First-principles data

According to DFT-PBEsol, the band of the bend of CH bonded to two C and Hf (mixed with the C-C stretch of CH bonded to two C and Hf; antisymmetric deformation of CH3 bonded to N; the highest in wavenumber of 6 such; 2 modes per cell) at the reacting site after the step HfCp(NMe2)3 → Hf(C5H5)(NMe2)2* + NMe2* on bare Si(100), with buckled dimers (p(2×2)) (1.2 nm² cell) (remark: the product may have lower forms) has an intensity-weighted average harmonic wavenumber of 1429 cm-1.
At the rev-vdW-DF2 level, the band of the symmetric Mo-C stretch of C bonded to two C and two Mo (mixed with the symmetric Mo-C stretch of CH bonded to two C and two Mo; skeletal bend at CH bonded to two C and two Mo; one mode per cell) at the reacting site after the step C5H5* → C5H4* + H* (earlier: Cp is adsorbed alone) on Mo(110) (clean) (1.1 nm² supercell) (remark: such values missed their lab check in r2SCAN+rVV10; the product may have lower forms) shows an ω_harm of 395 cm-1.
According to rev-vdW-DF2, the band of the antisymmetric C-H stretch of CH3 bonded to Si (6 modes per cell) at the reacting site before the step O-SiMe3* + ZrCp(NMe2)3 → O-Zr(C5H5)(NMe2)2* + SiMe3(NMe2) (earlier: SiMe3(NMe2) binds at O-H and loses NMe2 as HNMe2) on hydroxylated α-cristobalite SiO2(101) (single silanols, 4.9 OH/nm²) (1.6 nm² supercell) (remark: such values missed their lab check in r2SCAN+rVV10) has an intensity-weighted average harmonic wavenumber of 3010 cm-1.
According to PBEsol at r²SCAN's lattice, a pair made of interstitial O and Mo on the In site in bixbyite In2O3 (charge +1, C1 symmetry, local vibrational mode: the highest of 6, mainly a stretch of Mo-O) (remark: its lab check passed, but had no case like this) has a harmonic vibrational wavenumber of 813 cm-1.
According to rev-vdW-DF2, the band of the bend of CH bonded to two C and Ru (mixed with the C-C stretch of CH bonded to two C and Ru; C-C stretch of CH2 bonded to two C; the highest in wavenumber of 6 such; one mode per cell) at the reacting site after the step Ru(EtCp)2 → C14H17Ru* + H* (Ru(EtCp)2 dissociates at a C-H bond of an ethyl's CH3) on Ir(111) with 0.25 ML of O in fcc hollows, (2×2) (1.0 nm² supercell) (remark: such values missed their lab check in r2SCAN+rVV10; the product may have lower forms) has an ω_harm of 1440 cm-1.
At the rev-vdW-DF2 level, the band of the Si-H stretch of SiH3 bonded to O (the 3rd highest in wavenumber of 3 such; one mode per cell) at the reacting site after the step O-H* + SiH3(NiPr2) → O-SiH3* + HNiPr2 on a-InGaZnO4 with 6.9 surface OH sites per nm² (1.2 nm² supercell) (remark: such values missed their lab check in r2SCAN+rVV10; one small patch, and a learned potential made the glass; the product may have lower forms) shows an ω_harm of 2063 cm-1.
At the HSE06 at r²SCAN's lattice level, a pair made of N on the O site and N on the O site in monoclinic ZrO2 in P21/c, #14 (charge +1, at a 3-fold site of O, C1 symmetry, local vibrational mode: the only one, mainly a stretch of N-N) (remark: its lab check passed, but had no case like this) shows a harmonic vibrational wavenumber of 1194 cm-1.
At the DFT (r2SCAN) level, As on Si's site next to interstitial C in 4H-SiC in P63mc (4H polytype, charge -1, C1 symmetry, local vibrational mode: the highest of 2, mainly a stretch of C-C) shows a harmonic vibrational wavenumber of 1346 cm-1, a vibrational frequency in the harmonic approximation with the defect's C labelled as ¹³C rather than ¹²C of 1315 cm-1 and an ω_harm (¹²C → ¹³C at one C 1.45 Å from defect C) of 1327 cm-1.
According to DFT-PBEsol, the band of the bend of SiH bonded to three Ru (mixed with the antisymmetric stretch of H bonded to Ru and Si; the lower in wavenumber of 2 such; 2 modes per cell) at the reacting site before the step SiH3* → SiH2* + H* (earlier: SiH4 dissociates at its bond to H) on Ru(0001) (clean) (1.0 nm² supercell) (remark: such values missed their lab check in r2SCAN+rVV10; other bonds also changed, which the equation doesn't show) has an intensity-weighted average harmonic wavenumber of 503 cm-1.
At the r²SCAN+rVV10 level, a gain peak (mostly the O-H stretch of hydrogen-bonded OH bonded to two Al; the higher in wavenumber of 2 such) in the infrared difference spectrum (after less before, reacting groups only, field normal to the surface, 20 cm-1 line width) of the step O-H* + (O)2MoF4* → (O)3MoF3* + HF (earlier: MoF6 binds at O-H and loses F as HF, then the grafted group loses F as HF to another O-H) on hydroxylated α-Al2O3(0001), with 15.3 bridging OH per nm² (1.4 nm² cell) (remark: such values missed their lab check in r2SCAN+rVV10; the product may have lower forms) shows an ω_harm of 3604 cm-1.
According to RPBE, a pair made of the H interstitial and a S-site vacancy in molybdenite (MoS2) in P63/mmc, #194 (2H polytype, at the measured lattice, charge -1, C3v symmetry, local vibrational mode: the highest of 2) has a harmonic vibrational wavenumber of 1090 cm-1.
At the rev-vdW-DF2 level, the band of the scissor of SiH2 bonded to C and Ge (one mode per cell) at the reacting site after the step SiH3CH3(g) → SiH2CH3* + H* (at the two atoms of one dimer (bare Ge and bare Ge)) on adsorbate-free Ge(001)-(2x1) (2.6 nm² supercell) (remark: the product may have lower forms) shows an ω_harm of 901 cm-1.